Computed values

formula	system	functional	remark	soft-mode frequency along a [cm-1]	soft-mode frequency along b [cm-1]	soft-mode frequency along c [cm-1]	soft-mode share of the ionic permittivity along a	soft-mode share of the ionic permittivity along b	soft-mode share of the ionic permittivity along c
Ruddlesden-Popper Ba3Ti2O7	(001) film at -2% biaxial strain, space group I4/mmm, the ideal Ruddlesden-Popper cell's axes a ≤ b	r2SCAN+rVV10	this method missed its lab check; r2SCAN+rVV10 missed a lab check of how strain shifts anatase's soft mode	84	84	140	0.49	0.49	0.23
8-formula-unit anatase TiO₂ supercell with 1 Si substituted for Ti	relaxed to zero stress, P4̄2m symmetry, referred to the ideal anatase cell with a ≤ b	DFT-LDA	the same calculation in r2SCAN+rVV10 missed its lab check	264	264	236	0.26	0.26	0.10
rutile TiO₂	(101) film at -0.5% biaxial strain, space group P21/c, the ideal rutile cell's axes	GGA-PBEsol	the same calculation in r2SCAN+rVV10 missed its lab check; its symmetry isn't settled; r2SCAN+rVV10 missed a lab check of how strain shifts anatase's soft mode; undoped rutile TiO2 comes out much too soft	70	100	70	0.22	0.94	0.94
Al-substituted anatase TiO₂ with 4 Al on the Ti sublattice and 2 vacancies on the O sublattice per 12 f.u.	stress-free P1 structure, one SQS configuration, indexed on the ideal anatase cell with a ≤ b	DFT-LDA	the same calculation in r2SCAN+rVV10 missed its lab check	643	327	422	0.12	0.10	0.14
coherent, periodic multilayer of rock-salt-type MgO and CaO with layers parallel to (001)	2/2 cation monolayers per period, no external stress, P4/nmm phase, a ≤ b in pseudocubic notation	DFT-LDA	the same calculation in r2SCAN+rVV10 missed its lab check	141	141	301	0.87	0.87	0.27
K/Ta co-substituted Sr₃Ti₂O₇ (Ruddlesden-Popper phase, 2 K replacing Sr and 2 Ta replacing Ti in 2 f.u.)	lowest arrangement found, stress-free, space group C2, the ideal Ruddlesden-Popper cell's axes a ≤ b	r2SCAN+rVV10	this method missed its lab check	124	96	402	0.10	0.14	0.33
anatase modification of TiO₂	(001) film clamped to the lattice of SrRuO3, space group P41212, the ideal anatase cell's axes a ≤ b	r2SCAN+rVV10	this method missed its lab check; r2SCAN+rVV10 missed a lab check of how strain shifts anatase's soft mode	217	217	108	0.51	0.51	0.64
rocksalt MgO	(111) film clamped to the lattice of TiN, space group R-3m, pseudocubic axes a ≤ b ≤ c	r2SCAN+rVV10	this method missed its lab check; functionals give different space groups; r2SCAN+rVV10 missed a lab check of how strain shifts anatase's soft mode	397	397	397	0.33	0.33	0.33
perovskite-type SrTiO₃/BaZrO₃ superlattice with (001) interfaces	1 and 1 cation planes in turn, stress-free, space group Pc, pseudocubic axes a ≤ b	r2SCAN+rVV10	this method missed its lab check; the cell is polar, so this may be a frozen ferroelectric's response; omits the quantum motion that keeps real SrTiO3 non-polar	131	131	156	0.08	0.08	0.13
rutile TiO2 with 2 Pb for Ti and 2 O vacancies in 8 formula units	lowest arrangement found, stress-free, space group Cm, the ideal rutile cell's axes a ≤ b	GGA-PBEsol	the same calculation in r2SCAN+rVV10 missed its lab check; the rutile cell is probably only metastable; the rutile cell is partly reconstructed; the cell is polar, so this may be a frozen ferroelectric's response; undoped rutile TiO2 comes out much too soft	128	128	47	0.20	0.20	0.40
rutile-type TiO₂ with 1 Zr substituted for Ti per 8 formula units	(001) epi film, biaxial strain 0%, SG C2/m, ideal rutile axes a ≤ b	r2SCAN+rVV10	this method missed its lab check; r2SCAN+rVV10 missed a lab check of how strain shifts anatase's soft mode; undoped rutile TiO2 comes out much too soft	54	54	79	0.26	0.26	0.58
16-formula-unit anatase TiO₂ cell containing 1 Zn_Ti and 1 oxygen vacancy (V_O)	lowest-energy configuration found, zero stress, space group Pm, axes of the ideal anatase cell with a ≤ b	GGA-PBEsol	the same calculation in r2SCAN+rVV10 missed its lab check; the cell is polar, so this may be a frozen ferroelectric's response	136	122	313	0.12	0.21	0.60
Ruddlesden–Popper (RP) compound Ca₃Hf₂O₇	(001) film at 0% biaxial strain, space group Cmc21, the ideal Ruddlesden-Popper cell's axes a ≤ b	DFT-LDA	the same calculation in r2SCAN+rVV10 missed its lab check; r2SCAN+rVV10 missed a lab check of how strain shifts anatase's soft mode	95	95	77	0.10	0.10	0.14
Ba-doped SrTiO₃ perovskite (3 Ba replacing Sr per 4 f.u.)	lowest arrangement found, (001) film at +3% biaxial strain, space group Pmm2, pseudocubic axes a ≤ b	GGA-PBEsol	the same calculation in r2SCAN+rVV10 missed its lab check; for one orientation of the dopants; the cell is polar, so this may be a frozen ferroelectric's response; r2SCAN+rVV10 missed a lab check of how strain shifts anatase's soft mode; omits the quantum motion that keeps real SrTiO3 non-polar	66	66	155	0.11	0.11	0.13
anatase polymorph of TiO₂ with 1 Zn and 1 W incorporated substitutionally at Ti sites for every 8 formula units	most stable configuration found, cell and ions fully relaxed, P4̄2m symmetry, ideal anatase axes (a ≤ b)	r2SCAN+rVV10	this method missed its lab check	116	116	328	0.11	0.11	0.58
Ti-site co-substituted BaTiO₃ perovskite (1 Ga + 1 Nb, 8-f.u. cell)	lowest-energy configuration found, zero stress, space group Cm, pseudocubic axes with a ≤ b ≤ c	DFT-LDA	the same calculation in r2SCAN+rVV10 missed its lab check; the cell is polar, so this may be a frozen ferroelectric's response	118	118	151	0.27	0.27	0.15